VNb2HfC4 in #139, neutral Hf monovacancy, 32-atom simulation cell
functional: TASK
density of states within about 0.4 eV of the Fermi level: 0.321 states/eV per atom